DFT results

DFT-HSE06 predicts that strontium aluminum oxide (Sr4Al6O13) (space group I-43m) has a computed minimum direct band gap of 4.97 eV. DFT-HSE06 gives thallium calcium oxide (Tl4CaO3) (space group R-3m) a computed minimum direct band gap of 1.38 eV, a ρ_calc of 8.65 g cm⁻³ and a decomposition energy (negative if stable) of 2 meV/atom. DFT-HSE06 gives barium aluminum niobium oxide (Ba2AlNbO6) (space group Fm-3m) a computed minimum direct band gap of 4.49 eV. DFT-HSE06 predicts that CaSiAsBr3 (space group P3m1) has a computed minimum direct band gap of 2.48 eV. DFT-HSE06 gives Pb2InI5 (space group P3m1) a computed minimum direct band gap of 1.63 eV. DFT-HSE06 gives Br2CsGaO (space group P-4) a computed minimum direct band gap of 4.93 eV. DFT-r2SCAN predicts that BaLaF5 (space group Cm) has a computed minimum direct band gap of 6.72 eV. DFT-HSE06 predicts that ClCu3S3Te (space group R3m) has a computed minimum direct band gap of 2.14 eV, a ρ_calc of 4.55 g cm⁻³ and a decomposition energy (negative if stable) of -15 meV/atom. DFT-HSE06 predicts that rubidium potassium beryllium arsenide (Rb2K2BeAs2) (space group R-3m) has a computed minimum direct band gap of 1.45 eV. DFT-HSE06 gives rubidium telluride (Rb2Te5) (space group C2/m) a computed minimum direct band gap of 1.09 eV and a computed SOC-corrected band gap of 0.75 eV. DFT-HSE06 predicts that BaFH4LiNa2 (space group I4/mcm) has a computed minimum direct band gap of 4.15 eV. DFT-r2SCAN gives BF5Li2 (space group I41/amd) a computed minimum direct band gap of 8.72 eV. DFT-HSE06 predicts that MgAlTe2Br (space group P3m1) has a computed minimum direct band gap of 2.03 eV. DFT-HSE06 gives platinum tin selenide (Pt3Sn2Se6) (space group R3m) a computed minimum direct band gap of 1.54 eV, a ρ_calc of 6.97 g cm⁻³ and a decomposition energy (negative if stable) of 50 meV/atom. DFT-HSE06 predicts that cesium gold chloride (Cs5Au2Cl3) (space group P2/m) has a computed minimum direct band gap of 2.82 eV. DFT-HSE06 predicts that GeMg2O4 (space group Imma) has a computed minimum direct band gap of 5.06 eV. As measured, GeMg2O4 (spinel, Fd-3m) has an optical gap of 5.1 eV (film, spectroscopic ellipsometry).